| Formula | Symmetry | Case | Functional | Remark | Result |
|---|---|---|---|---|---|
| C10H14N8O4S2 | P21/c | N vacancy | DD-RSH-CAM | further charges may be stable | (+/0) thermodynamic transition level above the valence band edge 2.76 eV; (+/0) thermodynamic transition level below the conduction band edge 4.26 eV; (0/−) thermodynamic transition level above the valence band edge 3.68 eV; (0/−) thermodynamic transition level below the conduction band edge 3.33 eV |
| fergusonite YNbO4 | C2/c | interstitial Nb | HSE06 | - | (2+/+) thermodynamic transition level above the valence band edge 3.45 eV; (2+/+) thermodynamic transition level below the conduction band edge 1.79 eV; (+/0) thermodynamic transition level above the valence band edge 3.60 eV; (+/0) thermodynamic transition level below the conduction band edge 1.64 eV; (0/−) thermodynamic transition level above the valence band edge 4.27 eV; (0/−) thermodynamic transition level below the conduction band edge 0.97 eV |